Computed values

[r2SCAN] (211)-oriented S4 Sn1 Zn2 surface in I-4: γ_surf = 0.60 J m⁻²
[r2SCAN] N36 Ni1 W17 Zn18 in P3m1: K_0 = 274 GPa
[PBEsol] Pd7 Te1 in Fm-3m: theoretical density = 11.85 g/cc, formation energy with respect to competing phases = 29 meV/atom, total DOS at the Fermi energy = 1.29 per eV per atom
[r²SCAN+rVV10] Ta6 W1 in R-3: shear modulus = 77 GPa, Young's modulus = 208 GPa